Relaxed structures from a DFT study of interstitial Ta in MgZn3Se4 (P-43m)

They can include metastable forms and reference structures, such as a clean host or a free molecule. Learned potentials proposed many of the starting structures, and made any amorphous part.

A periodic cell (Mg6Se24TaZn18, charge +3, net moment 2 μB), relaxed in r2SCAN with forces of up to 0.11 eV/Å left:
49
Lattice="-5.7376 -5.7376 5.7376 -5.7376 5.7376 5.7376 -5.7376 0 -11.4751" pbc="T T T"
Se -7.224 -1.458 -9.926
Se -7.224 1.513 -7.183
Zn -8.77 -2.644 -5.915
Zn -8.682 2.901 -5.773
Mg -5.768 0.096 -5.694
Se -9.943 -4.292 -4.245
Se -7.209 -1.481 -4.234
Se -12.95 -1.423 -4.247
Se -10.028 1.514 -4.247
Zn -11.55 -2.831 -2.865
Zn -8.64 0.085 -2.855
Zn -11.515 2.87 -2.856
Zn -2.834 0.085 -2.83
Zn -5.515 -2.62 -2.715
Se -7.197 -4.275 -1.562
Se -9.901 -1.567 -1.586
Se -7.239 1.52 -1.476
Se -4.186 -1.331 -1.328
Se -12.983 1.442 -1.321
Se -10.148 4.192 -1.321
Mg -11.327 -0.207 -0.168
Zn -8.621 -2.846 0.044
Mg -0.05 -0.037 0.009
Zn -8.593 2.886 0.039
Mg -5.78 0.092 0.056
Se -10.016 -4.224 1.501
Se -12.967 -1.364 1.481
Se -7.246 -1.438 1.455
Ta -12.977 1.483 1.505
Se -10.157 1.453 1.482
Se -4.289 1.534 1.496
Se -7.267 4.305 1.491
Zn -11.441 -2.82 2.935
Zn -5.796 -2.847 2.866
Zn -8.626 -0.054 2.935
Zn -2.888 0.077 2.854
Zn -5.785 2.891 2.87
Zn -14.549 -0.258 3.037
Se -4.386 -1.331 4.211
Se -7.287 1.518 4.24
Se -7.19 -4.215 4.326
Se -10.018 -1.453 4.321
Se -4.327 4.278 4.281
Zn -8.615 -2.847 5.777
Mg -11.46 -0.018 5.793
Mg -5.822 0.102 5.751
Zn -8.589 2.864 5.81
Se -10.029 1.502 7.252
Zn -8.699 -0.055 8.601

A periodic cell (Mg6Se24TaZn18, charge +1, net moment 2 μB), relaxed in r2SCAN with forces of up to 0.12 eV/Å left:
49
Lattice="-5.7376 -5.7376 5.7376 -5.7376 5.7376 5.7376 -5.7376 0 -11.4751" pbc="T T T"
Se -7.226 1.47 -7.18
Zn -8.802 -2.674 -5.994
Zn -8.643 2.898 -5.768
Mg -5.713 0.04 -5.727
Se -12.923 -1.484 -4.288
Se -9.971 1.462 -4.285
Se -12.909 4.23 -4.199
Se -10.071 -4.477 -4.113
Se -7.012 -1.405 -4.111
Zn -11.514 -2.909 -2.874
Zn -8.568 0.03 -2.872
Zn -2.836 0.047 -2.858
Zn -11.454 2.793 -2.848
Zn -5.535 -2.717 -2.682
Se -9.889 -1.59 -1.593
Se -12.829 1.275 -1.49
Se -7.207 1.514 -1.471
Se -4.131 -1.394 -1.328
Se -10.067 4.143 -1.342
Mg -11.287 -0.198 -0.151
Zn -8.574 -2.903 -0.018
Mg -5.747 0.045 0.006
Zn -8.599 2.823 0.071
Ta -13.139 1.651 1.275
Se -12.96 -1.373 1.425
Se -7.25 -1.44 1.422
Se -4.262 1.508 1.448
Se -9.992 -4.233 1.477
Se -10.124 1.445 1.471
Se -7.231 4.279 1.477
Zn -5.791 -2.872 2.792
Zn -2.843 0.05 2.807
Zn -11.47 -2.819 2.868
Zn -8.651 -0.031 2.889
Zn -5.756 2.86 2.851
Zn -14.475 -0.21 3.042
Se -4.395 -1.335 4.108
Se -12.919 1.45 4.199
Se -7.247 1.476 4.236
Se -7.169 -4.246 4.278
Se -10.014 -1.473 4.284
Se -4.308 4.25 4.251
Zn -8.589 -2.865 5.724
Mg -11.469 -0.015 5.744
Mg -5.772 0.045 5.735
Mg -5.761 5.682 5.735
Zn -8.54 2.834 5.817
Se -10.002 1.454 7.22
Zn -8.629 -0.078 8.598

A periodic cell (Mg6Se24TaZn18, charge -1), relaxed in r2SCAN with forces of up to 0.27 eV/Å left:
49
Lattice="-5.7376 -5.7376 5.7376 -5.7376 5.7376 5.7376 -5.7376 0 -11.4751" pbc="T T T"
Se -9.89 -1.615 -7.163
Se -7.312 1.4 -7.236
Zn -8.297 -3.168 -5.884
Mg -5.649 0.062 -5.853
Zn -8.642 2.799 -5.784
Mg -11.379 -0.118 -5.731
Se -10.076 1.537 -4.315
Se -10.423 -4.199 -4.213
Se -7.233 -1.016 -4.195
Se -4.262 1.4 -4.198
Ta -8.203 -3.231 -3.282
Zn -5.717 2.793 -2.864
Zn -11.455 2.964 -2.911
Zn -11.746 -2.769 -2.803
Zn -2.867 -0.086 -2.85
Zn -8.691 0.272 -2.78
Se -12.706 1.245 -1.74
Se -9.834 -1.636 -1.643
Se -4.279 -1.612 -1.568
Se -9.907 4.323 -1.568
Se -7.153 1.535 -1.39
Se -7.269 -4.168 -1.056
Mg -5.732 -0.121 -0.086
Zn -8.568 2.96 -0.022
Zn -8.675 -2.748 0.286
Mg -12.217 0.771 0.763
Se -12.741 -1.722 1.241
Se -9.723 1.266 1.274
Se -1.511 -1.472 1.429
Se -4.303 1.394 1.415
Se -7.157 4.254 1.5
Se -7.104 -1.441 1.595
Zn -14.064 -0.11 2.575
Zn -11.334 2.59 2.575
Zn -2.936 -0.075 2.841
Zn -5.683 -2.91 2.918
Zn -8.494 0.018 2.94
Zn -5.709 2.816 2.851
Se -7.231 -4.306 4.239
Se -10.003 -1.465 4.225
Se -7.111 1.448 4.335
Zn -8.653 -2.935 5.69
Zn -8.603 2.845 5.707
Mg -5.774 5.687 5.681
Mg -11.436 -0.046 5.753
Se -7.318 -1.463 7.099
Se -10.01 1.471 7.187
Zn -8.637 -0.005 8.519
Se -9.988 -1.47 9.971

A periodic cell (Mg6Se24TaZn18, charge -3), relaxed in r2SCAN with forces of up to 0.30 eV/Å left:
49
Lattice="-5.7376 -5.7376 5.7376 -5.7376 5.7376 5.7376 -5.7376 0 -11.4751" pbc="T T T"
Se -9.884 -1.625 -7.18
Se -7.285 1.405 -7.214
Mg -5.577 0.089 -5.768
Zn -8.375 -3.173 -5.684
Mg -11.368 -0.152 -5.731
Zn -8.629 2.787 -5.745
Se -7.341 -1.068 -4.378
Se -10.48 -4.085 -4.263
Se -10.099 1.498 -4.306
Ta -8.198 -3.26 -3.053
Zn -2.82 0.009 -2.952
Zn -5.745 2.686 -2.882
Zn -11.826 -2.674 -2.818
Zn -8.718 0.103 -2.793
Zn -11.542 2.807 -2.841
Se -9.997 -1.616 -1.647
Se -12.858 1.217 -1.614
Se -10.046 4.211 -1.575
Se -4.06 -1.483 -1.475
Se -7.214 1.482 -1.394
Se -7.81 -4.759 -0.842
Zn -7.415 -2.268 -0.789
Mg -5.66 -0.045 -0.08
Zn -8.577 2.968 -0.038
Mg -12.241 0.837 0.983
Se -12.777 -1.719 1.303
Se -9.795 1.449 1.402
Se -4.228 1.433 1.43
Se -7.059 -1.452 1.511
Se -7.109 4.199 1.524
Se -9.961 -4.269 1.551
Zn -14.151 -0.137 2.64
Zn -8.546 -0.028 2.806
Zn -5.656 -2.872 2.866
Zn -2.885 -0.081 2.873
Zn -11.41 2.826 2.937
Zn -5.706 2.78 2.882
Se -7.168 -4.276 4.215
Se -10.02 -1.477 4.168
Se -7.109 1.352 4.288
Se -4.283 4.25 4.272
Zn -8.639 -2.902 5.613
Mg -11.49 -0.078 5.672
Zn -8.509 2.791 5.707
Mg -5.78 5.707 5.73
Se -7.407 -1.398 7.06
Se -10.047 1.464 7.109
Se -7.218 4.218 7.199
Zn -8.719 0.01 8.534

A periodic cell (Mg6Se24TaZn18, charge +5), relaxed in r2SCAN with forces of up to 0.21 eV/Å left:
49
Lattice="-5.7376 -5.7376 5.7376 -5.7376 5.7376 5.7376 -5.7376 0 -11.4751" pbc="T T T"
Se -7.212 1.408 -7.247
Zn -8.605 -2.558 -5.74
Mg -5.73 0.018 -5.716
Zn -8.623 2.569 -5.742
Se -9.97 -4.345 -4.33
Se -7.147 -1.465 -4.254
Se -10.019 1.398 -4.231
Zn -11.179 3.175 -3.165
Zn -8.507 -0.007 -2.871
Zn -2.901 -0.026 -2.876
Zn -11.777 -2.558 -2.574
Zn -5.398 2.566 -2.58
Se -7.13 -4.205 -1.455
Se -9.9 -1.552 -1.547
Se -4.27 -1.441 -1.474
Se -7.209 1.49 -1.476
Se -15.727 -1.398 -1.394
Se -12.977 1.39 -1.406
Se -9.999 4.259 -1.428
Ta -14.349 -0.003 -0.005
Mg -11.062 -0.023 0.009
Mg -5.74 -0.015 -0.008
Mg -0.42 0.001 0.007
Zn -8.542 2.878 0.025
Zn -8.533 -2.881 0.058
Se -9.974 -4.278 1.422
Se -12.981 -1.414 1.39
Se -1.577 -1.55 1.545
Se -7.207 -1.436 1.463
Se -9.921 1.527 1.514
Se -4.271 1.491 1.461
Se -7.214 4.318 1.46
Zn -6.073 2.577 2.573
Zn -5.808 -2.844 2.847
Zn -8.575 -0.024 2.871
Zn -2.976 -0.006 2.863
Zn -11.402 2.891 2.873
Zn -14.292 0.031 3.191
Se -7.288 -4.209 4.21
Se -4.33 -1.468 4.249
Se -10.004 -1.421 4.267
Se -7.236 1.463 4.304
Zn -8.669 -2.857 5.696
Mg -11.474 -0.006 5.736
Mg -5.758 0.009 5.708
Zn -8.672 2.862 5.669
Se -7.222 -1.479 7.162
Se -10.076 1.535 7.182
Zn -8.659 0.035 8.285

A periodic cell (Mg6Se24TaZn18, charge -2, net moment 1 μB), relaxed in r2SCAN with forces of up to 0.12 eV/Å left:
49
Lattice="-5.7376 -5.7376 5.7376 -5.7376 5.7376 5.7376 -5.7376 0 -11.4751" pbc="T T T"
Zn -8.612 -0.082 -8.588
Se -9.924 -1.592 -7.164
Se -7.254 1.395 -7.209
Mg -5.531 0.085 -5.784
Zn -8.639 2.783 -5.775
Zn -8.472 -3.098 -5.679
Mg -11.411 -0.101 -5.746
Se -7.305 -1.177 -4.444
Se -10.092 1.489 -4.303
Se -10.353 -4.2 -4.231
Zn -2.826 0.028 -2.973
Ta -8.153 -3.233 -2.913
Zn -11.794 -2.732 -2.871
Zn -8.704 0.051 -2.869
Zn -5.753 2.706 -2.912
Zn -11.574 2.769 -2.839
Se -10.023 -1.604 -1.677
Se -10.065 4.152 -1.572
Se -4.066 -1.435 -1.474
Se -12.922 1.266 -1.526
Se -7.206 1.428 -1.453
Se -7.828 -4.834 -0.936
Zn -7.394 -2.195 -0.722
Zn -8.547 2.917 -0.071
Mg -5.616 0.015 -0.049
Mg -12.223 0.85 1.008
Se -12.833 -1.674 1.305
Se -9.788 1.458 1.398
Se -9.94 -4.223 1.508
Se -7.021 -1.409 1.537
Se -4.197 1.46 1.458
Se -7.123 4.196 1.499
Zn -14.258 -0.217 2.648
Zn -8.571 -0.029 2.82
Zn -5.652 -2.887 2.877
Zn -5.724 2.779 2.87
Zn -11.355 2.824 2.967
Se -7.174 -4.264 4.226
Se -10.04 -1.479 4.166
Se -7.147 1.382 4.283
Se -4.294 4.236 4.257
Zn -8.646 -2.873 5.623
Mg -11.472 -0.075 5.697
Zn -8.527 2.835 5.704
Mg -5.789 5.687 5.704
Se -7.38 -1.397 7.08
Se -10.033 1.472 7.115
Se -7.213 4.223 7.211
Zn -8.713 0.002 8.559

A periodic cell (Mg6Se24TaZn18, net moment 1 μB), relaxed in r2SCAN with forces of up to 0.13 eV/Å left:
49
Lattice="-5.7376 -5.7376 5.7376 -5.7376 5.7376 5.7376 -5.7376 0 -11.4751" pbc="T T T"
Se -9.886 -1.585 -7.189
Se -7.28 1.382 -7.206
Zn -8.374 -3.188 -5.989
Mg -5.629 -0.001 -5.877
Mg -11.396 -0.102 -5.764
Zn -8.615 2.793 -5.775
Se -9.969 1.429 -4.324
Se -10.615 -4.278 -4.242
Se -7.025 -1.247 -4.11
Ta -8.497 -3.35 -3.394
Zn -11.362 2.885 -2.956
Zn -2.812 -0.025 -2.892
Zn -5.68 2.749 -2.854
Zn -11.781 -2.73 -2.772
Zn -8.572 0.145 -2.808
Se -12.693 1.249 -1.764
Se -9.855 -1.638 -1.647
Se -9.874 4.279 -1.584
Se -15.706 -1.479 -1.491
Se -4.144 -1.424 -1.391
Se -7.18 1.51 -1.375
Se -7.083 -4.046 -1.258
Mg -5.721 -0.021 0.015
Zn -8.618 2.915 0.015
Zn -8.607 -2.778 0.194
Mg -12.305 0.737 0.72
Se -12.698 -1.748 1.255
Se -9.96 -4.346 1.46
Se -4.242 1.438 1.466
Se -9.973 1.484 1.478
Se -7.168 4.241 1.482
Se -7.18 -1.385 1.57
Zn -14.109 -0.209 2.55
Zn -2.873 -0.081 2.831
Zn -5.699 -2.84 2.879
Zn -8.605 0.049 2.932
Zn -5.695 2.83 2.864
Zn -11.281 2.943 2.928
Se -7.217 -4.246 4.201
Se -10.012 -1.491 4.235
Se -7.139 1.447 4.303
Mg -5.881 5.607 5.583
Zn -8.623 -2.915 5.701
Mg -11.464 -0.062 5.718
Zn -8.572 2.795 5.764
Se -7.31 -1.429 7.11
Se -10.064 1.47 7.174
Se -7.204 4.198 7.196
Zn -8.668 0.012 8.514

A periodic cell (Mg6Se24TaZn18, charge +2, net moment 3 μB), relaxed in r2SCAN with forces of up to 0.11 eV/Å left:
49
Lattice="-5.7376 -5.7376 5.7376 -5.7376 5.7376 5.7376 -5.7376 0 -11.4751" pbc="T T T"
Se -7.219 -1.458 -9.936
Se -7.228 1.513 -7.18
Zn -8.794 -2.698 -5.9
Zn -8.657 2.917 -5.753
Mg -5.762 0.074 -5.708
Se -10.016 -4.273 -4.26
Se -7.215 -1.466 -4.262
Se -12.961 -1.423 -4.239
Se -10.022 1.517 -4.248
Zn -11.536 -2.838 -2.864
Zn -8.618 0.07 -2.87
Zn -2.851 0.073 -2.842
Zn -11.519 2.858 -2.839
Zn -5.568 -2.688 -2.689
Se -9.903 -1.554 -1.575
Se -7.19 -4.275 -1.462
Se -7.231 1.517 -1.474
Se -12.979 1.439 -1.366
Se -10.113 4.215 -1.361
Se -4.204 -1.354 -1.349
Mg -11.315 -0.161 -0.167
Zn -8.611 -2.862 0.041
Mg -0.05 -0.02 0.004
Mg -5.781 0.076 0.046
Zn -8.609 2.878 0.033
Se -10.026 -4.228 1.498
Se -12.942 -1.366 1.464
Se -7.255 -1.428 1.466
Ta -12.967 1.494 1.492
Se -10.11 1.455 1.477
Se -4.292 1.524 1.494
Se -7.266 4.293 1.494
Zn -11.458 -2.815 2.915
Zn -5.801 -2.84 2.862
Zn -8.651 -0.029 2.93
Zn -2.879 0.07 2.857
Zn -5.785 2.889 2.875
Zn -14.511 -0.158 3.039
Se -4.376 -1.343 4.212
Se -7.208 -4.217 4.31
Se -10.026 -1.456 4.321
Se -7.274 1.508 4.257
Se -4.328 4.273 4.287
Zn -8.619 -2.844 5.776
Mg -11.461 -0.015 5.805
Mg -5.807 0.085 5.764
Zn -8.593 2.868 5.806
Se -10.026 1.505 7.258
Zn -8.691 -0.036 8.631

A periodic cell (Mg6Se24TaZn18, charge +5), relaxed in r2SCAN with forces of up to 0.27 eV/Å left:
49
Lattice="-5.7376 -5.7376 5.7376 -5.7376 5.7376 5.7376 -5.7376 0 -11.4751" pbc="T T T"
Se -7.139 1.451 -7.219
Se -10.016 -1.436 -7.147
Zn -8.496 -2.742 -5.792
Mg -11.449 -5.703 -5.685
Zn -8.823 2.955 -5.649
Mg -4.534 -1.163 -4.439
Se -7.129 -1.38 -4.338
Se -10.056 1.479 -4.2
Se -10.024 -4.197 -4.063
Zn -11.781 -2.617 -3.057
Zn -8.592 -0.039 -2.961
Zn -11.703 2.808 -2.975
Zn -6.069 -2.952 -2.842
Zn -5.865 2.946 -2.847
Zn -2.553 -0.149 -2.476
Se -4.381 -1.461 -1.579
Se -10.02 -1.615 -1.514
Se -7.215 1.415 -1.539
Se -13.001 1.46 -1.456
Se -10.147 4.487 -1.47
Se -7.352 -4.353 -1.387
Ta -10.477 -4.475 -1.311
Mg -11.456 0.024 -0.081
Mg -5.699 0.06 0.008
Zn -8.425 -2.711 0.133
Zn -8.416 2.635 0.072
Se -10.133 -4.227 1.189
Se -12.925 -1.501 1.342
Se -1.523 -1.447 1.39
Se -7.181 -1.339 1.538
Se -4.275 1.523 1.502
Se -10.115 1.56 1.452
Se -7.3 4.29 1.457
Zn -14.202 -0.129 2.732
Zn -3.004 -0.135 2.741
Zn -5.712 -2.806 2.87
Zn -8.679 0.069 2.891
Zn -5.777 2.841 2.911
Se -10.07 -1.478 4.186
Se -7.28 1.508 4.245
Se -7.15 -4.162 4.344
Zn -8.708 -2.846 5.706
Mg -5.767 0.093 5.695
Zn -8.665 2.861 5.69
Mg -11.443 -0.042 5.767
Se -7.379 -1.305 7.084
Se -10.077 1.538 7.175
Zn -8.723 0.083 8.599
Se -10.051 -1.443 9.988

A periodic cell (Mg6Se24TaZn18, charge +4, net moment 1 μB), relaxed in r2SCAN:
49
Lattice="-5.7376 -5.7376 5.7376 -5.7376 5.7376 5.7376 -5.7376 0 -11.4751" pbc="T T T"
Se -7.17 -1.384 -9.952
Zn -8.593 0.066 -8.596
Se -7.217 1.574 -7.255
Zn -8.884 -3.099 -6.086
Mg -5.689 0.02 -6.119
Zn -8.603 2.929 -5.764
Mg -11.43 -5.696 -5.693
Se -9.961 -4.18 -4.254
Se -10.021 1.534 -4.335
Se -7.115 -1.262 -4.235
Zn -11.536 -2.808 -2.965
Zn -14.34 -0.004 -2.867
Zn -8.888 0.071 -2.862
Zn -2.531 0.061 -2.878
Ta -5.711 0.245 -2.881
Zn -11.459 2.892 -2.904
Se -9.884 4.24 -1.573
Se -7.19 -4.219 -1.476
Se -10.084 -1.447 -1.481
Se -4.313 -1.256 -1.501
Se -12.902 1.499 -1.514
Se -15.719 -1.393 -1.428
Se -7.276 1.384 -1.337
Zn -8.421 -2.591 -0.216
Mg -11.486 0.068 0.01
Zn -8.764 3.16 0.234
Mg -5.748 0.017 0.377
Se -9.888 -4.361 1.336
Se -12.933 -1.437 1.439
Se -9.989 1.516 1.477
Se -4.226 1.562 1.528
Se -7.078 4.281 1.482
Se -7.288 -1.499 1.574
Zn -14.281 0.068 2.798
Zn -5.725 -2.852 2.91
Zn -11.537 -2.645 2.929
Zn -8.642 0.047 2.932
Zn -11.443 2.791 2.883
Zn -5.65 2.91 2.969
Se -4.287 -1.381 4.226
Se -7.169 -4.199 4.346
Se -10.004 -1.444 4.292
Se -7.229 1.542 4.253
Mg -5.763 0.04 5.708
Mg -11.426 0.07 5.727
Zn -8.603 -2.808 5.766
Zn -8.302 2.642 6.075
Se -7.222 -1.393 7.171
Se -10.02 1.507 7.25

A periodic cell (Mg6Se24TaZn18, charge +4, net moment 1 μB), relaxed in r2SCAN:
49
Lattice="-5.7376 -5.7376 5.7376 -5.7376 5.7376 5.7376 -5.7376 0 -11.4751" pbc="T T T"
Zn -8.324 0.03 -8.601
Se -7.166 1.509 -7.173
Mg -5.703 -0.01 -5.751
Zn -8.596 2.866 -5.725
Zn -8.322 -3.132 -5.458
Mg -11.479 0.016 -5.513
Se -10.016 -4.276 -4.251
Se -7.177 -1.428 -4.267
Se -9.983 1.513 -4.251
Se -12.867 4.264 -4.279
Zn -2.847 0.006 -2.973
Zn -5.795 2.863 -2.978
Zn -11.46 -2.875 -2.879
Zn -8.605 0.005 -2.903
Zn -14.338 -0.004 -2.837
Zn -11.406 2.884 -2.815
Se -4.197 -1.503 -1.564
Se -15.713 -1.459 -1.456
Se -10.022 -1.433 -1.535
Se -12.948 1.494 -1.516
Se -7.227 1.506 -1.544
Se -9.98 4.298 -1.479
Zn -8.876 -3.132 -0.334
Mg -5.726 0.003 -0.296
Mg -11.499 -0.014 -0.059
Zn -8.61 2.874 -0.075
Mg -17.162 0.016 -0.012
Se -12.948 -1.453 1.411
Se -10.042 1.511 1.366
Se -7.216 4.28 1.388
Se -9.992 -4.25 1.453
Se -7.182 -1.461 1.466
Se -4.266 1.461 1.473
Zn -5.724 -3.116 2.828
Zn -14.327 -0.05 2.832
Zn -8.881 0.025 2.782
Ta -5.733 0.01 2.829
Zn -11.479 2.865 2.819
Zn -5.727 3.139 2.835
Se -7.213 -4.32 4.249
Se -10.065 -1.478 4.207
Se -4.287 -1.451 4.197
Se -12.917 1.461 4.192
Se -7.199 1.46 4.188
Zn -8.366 -2.598 5.428
Mg -11.501 0.014 5.682
Zn -8.815 3.134 5.962
Se -7.255 -1.509 7.225
Se -9.969 1.414 7.154

A periodic cell (Mg6Se24TaZn18, charge -1), relaxed in r2SCAN with forces of up to 0.37 eV/Å left:
49
Lattice="-5.7376 -5.7376 5.7376 -5.7376 5.7376 5.7376 -5.7376 0 -11.4751" pbc="T T T"
Se -7.232 -0.978 -9.847
Zn -8.634 0.406 -8.546
Se -9.85 -1.58 -7.331
Se -7.15 1.614 -7.062
Mg -11.287 -0.093 -5.864
Mg -5.703 -0.105 -5.811
Zn -8.592 3.086 -5.749
Zn -8.616 -2.794 -5.343
Se -12.675 -1.774 -4.527
Se -9.626 1.248 -4.468
Se -4.322 1.44 -4.274
Se -10.007 -4.329 -4.137
Se -7.089 -1.402 -4.092
Zn -13.572 0.19 -3.626
Zn -11.554 2.208 -3.571
Ta -13.987 2.603 -3.215
Zn -5.739 2.862 -2.856
Zn -11.399 -2.922 -2.777
Zn -2.997 -0.075 -2.842
Zn -5.653 -2.824 -2.718
Zn -8.448 0.02 -2.698
Se -10.05 4.117 -1.551
Se -7.237 -4.253 -1.456
Se -15.658 -1.349 -1.529
Se -10.015 -1.401 -1.446
Se -4.103 -1.606 -1.333
Se -7.11 1.5 -1.346
Se -13.033 1.626 -1.06
Zn -8.667 -2.913 -0.001
Mg -5.616 -0.097 0.01
Zn -8.627 2.93 -0.007
Mg -11.476 0.034 0.057
Se -7.343 -1.406 1.378
Se -4.363 1.613 1.448
Se -12.913 -1.419 1.549
Se -10.04 1.544 1.484
Se -7.258 4.316 1.472
Zn -8.711 0.023 2.765
Zn -6.094 -2.777 2.922
Zn -5.697 3.081 2.878
Zn -14.372 -0.079 3.004
Se -6.934 1.23 3.933
Se -7.337 -4.324 4.279
Se -10.017 -1.401 4.271
Zn -8.691 -2.913 5.668
Mg -11.526 0.025 5.753
Zn -7.88 2.209 5.831
Se -10.417 1.612 7.323
Mg -11.407 0.06 11.408

A periodic cell (Mg6Se24TaZn18, charge +5), relaxed in r2SCAN with forces of up to 0.21 eV/Å left:
49
Lattice="-5.7376 -5.7376 5.7376 -5.7376 5.7376 5.7376 -5.7376 0 -11.4751" pbc="T T T"
Se -7.235 1.558 -7.238
Zn -8.626 -2.691 -5.831
Mg -5.799 0.023 -5.819
Zn -8.684 2.885 -5.801
Se -10.186 -4.037 -4.471
Se -7.231 -1.401 -4.281
Se -10.047 1.531 -4.339
Zn -5.668 -2.674 -2.966
Zn -8.678 0.063 -2.967
Zn -5.691 2.696 -3.004
Zn -11.492 2.906 -2.995
Zn -11.588 -2.761 -2.896
Zn -3.002 0.113 -2.85
Zn -14.268 0.427 -2.824
Se -7.215 -4.278 -1.495
Se -10.031 -1.42 -1.549
Se -4.26 -1.415 -1.474
Se -7.247 1.544 -1.522
Se -9.803 4.373 -1.529
Se -12.837 1.643 -1.395
Mg -0.073 0.005 -0.079
Zn -8.719 -2.683 0.031
Mg -11.492 -0.014 -0.037
Mg -5.767 0.052 -0.035
Zn -8.701 2.689 0.059
Se -7.21 4.417 1.177
Se -10.002 -4.269 1.337
Se -7.233 -1.416 1.441
Se -4.314 1.597 1.405
Se -1.495 -1.395 1.458
Se -10.104 1.477 1.481
Se -13.012 -1.379 1.608
Zn -14.585 0.372 2.589
Zn -8.564 0.119 2.747
Zn -5.697 -2.812 2.79
Zn -2.869 0.074 2.854
Zn -5.627 2.693 3.138
Se -7.194 -4.243 4.12
Se -4.306 -1.375 4.175
Se -10.297 -1.337 4.209
Se -7.304 1.509 4.273
Ta -12.815 -0.953 4.407
Mg -5.773 0.029 5.678
Zn -8.353 -3.063 5.78
Zn -8.637 2.914 5.783
Mg -10.226 -1.104 6.926
Se -10.092 1.466 7.108
Se -7.359 -1.327 7.165
Se -9.975 -1.33 9.893

A periodic cell (Mg6Se24TaZn18, charge +4, net moment 1 μB), relaxed in r2SCAN with forces of up to 0.13 eV/Å left:
49
Lattice="-5.7376 -5.7376 5.7376 -5.7376 5.7376 5.7376 -5.7376 0 -11.4751" pbc="T T T"
Se -7.164 -1.456 -9.955
Zn -8.479 -0.132 -8.448
Se -10.03 -1.468 -7.156
Se -7.206 1.5 -7.158
Zn -8.627 -2.889 -5.698
Mg -5.779 -0.048 -5.737
Mg -11.43 0.068 -5.701
Zn -8.625 2.906 -5.733
Mg -11.469 5.725 -5.707
Se -10.026 -4.249 -4.247
Se -7.202 -1.472 -4.18
Se -10.002 1.563 -4.221
Se -12.802 -1.346 -4.085
Se -4.368 1.378 -4.062
Zn -2.735 -0.193 -2.962
Zn -8.723 0.023 -2.979
Zn -11.391 -2.896 -2.777
Zn -14.336 0.066 -2.773
Zn -11.462 2.911 -2.774
Se -7.197 -4.164 -1.374
Se -4.279 -1.326 -1.365
Se -7.049 1.442 -1.379
Se -12.928 1.524 -1.41
Se -9.936 4.291 -1.41
Se -9.877 -1.479 -1.35
Mg -6.927 -1.206 -1.07
Ta -4.406 1.336 -1.043
Mg -11.443 0.043 -0.015
Zn -8.62 2.896 0.069
Zn -8.681 -2.958 0.325
Se -13.012 -1.339 1.434
Se -4.277 1.418 1.384
Se -7.106 4.221 1.421
Se -7.157 -1.452 1.479
Se -9.93 1.422 1.505
Zn -11.681 -2.719 2.75
Zn -5.688 -2.827 2.837
Zn -11.434 2.757 2.754
Zn -8.522 -0.037 2.885
Zn -14.373 0.092 2.917
Zn -5.801 2.905 2.989
Se -7.33 -4.268 4.306
Se -9.995 -1.614 4.3
Se -7.246 1.476 4.32
Mg -11.428 0.031 5.724
Zn -8.539 2.85 5.901
Zn -8.363 -2.683 6.012
Se -10.003 1.456 7.242
Se -10.013 -1.462 9.998

A periodic cell (Mg6Se24TaZn18, charge -1), relaxed in r2SCAN with forces of up to 0.33 eV/Å left:
49
Lattice="-5.7376 -5.7376 5.7376 -5.7376 5.7376 5.7376 -5.7376 0 -11.4751" pbc="T T T"
Se -7.448 1.226 -6.994
Mg -5.765 -0.054 -5.696
Zn -8.708 -2.88 -5.617
Se -10.084 -4.271 -4.154
Se -7.202 -1.507 -4.204
Se -4.316 1.453 -4.237
Se -10.21 1.263 -3.983
Zn -2.903 -0.059 -2.882
Zn -5.723 -2.869 -2.816
Ta -11.98 -0.5 -2.775
Zn -8.42 0.036 -2.779
Zn -11.461 3.059 -2.798
Zn -11.771 -3.066 -2.668
Se -7.212 -4.232 -1.43
Se -4.252 -1.491 -1.414
Se -7.106 1.529 -1.396
Se -9.941 4.343 -1.418
Se -9.812 -1.267 -1.288
Se -12.777 1.688 -1.302
Zn -13.397 -1.85 -1.029
Mg -5.7 -0.003 0.047
Zn -8.646 2.829 0
Zn -8.622 -2.91 0.082
Mg -11.55 -0.038 0.175
Se -7.253 4.296 1.393
Se -13.063 -1.536 1.546
Se -7.193 -1.47 1.492
Se -10.01 1.48 1.524
Se -4.242 1.494 1.489
Zn -5.763 -2.924 2.841
Zn -2.848 -0.089 2.832
Zn -5.809 2.926 2.782
Zn -11.49 -2.806 2.855
Zn -14.313 0.039 2.88
Zn -8.601 -0.007 2.867
Se -7.243 -4.327 4.204
Se -4.221 -1.58 4.174
Se -10.033 -1.439 4.233
Se -7.225 1.515 4.171
Se -4.507 4.114 4.412
Mg -5.479 0.205 5.429
Zn -8.684 -2.945 5.614
Mg -11.472 0.025 5.729
Mg -5.758 -5.686 5.754
Zn -8.589 2.784 5.768
Se -7.069 -1.404 6.532
Se -10 1.409 7.245
Se -7.206 4.258 7.159
Zn -8.792 -0.232 8.727
